PtSbSiS4Br3 (P-1), substitutional boron on the silicon site (BSi) | the study of a defect (r²SCAN+rVV10, against HSE06's band edges) | ΔH_f of the defect at E_F = E_VBM + E_g/2 in its most favorable growth limit 1.86 eV
BaCa2Ru2O7 (Cmc21) | r²SCAN+rVV10 | ρ_calc 5.80 g/cm^3 | formation energy with respect to competing phases 53 meV per atom | E_coh 5.61 eV atom⁻¹ | electronic DOS g(E_F) 0.21 per eV per atom